First-principles data

According to CHGNet 0.3.0 (machine-learned potential), trigonal YSc2N3 in P-3m1 (+2% biaxial strain in the (10-10) plane) has a volume of 12.9 Å³ per atom.
At the SevenNet-0 (machine-learned potential) level, tetragonal LaBiGa2O6 in P4/mmm shows a volume of 12.0 Å³ per atom.
At the LDA level, hexagonal Al2NP in P-6m2 (remark: doubtful: it includes the strain energy of another functional's geometry) shows a formation energy of -0.04 eV per atom.
According to WC, trigonal Mo3RuCo2Si3 in P3m1 has a density of states within about 0.2 eV of the Fermi level of 0.635 states/eV per atom.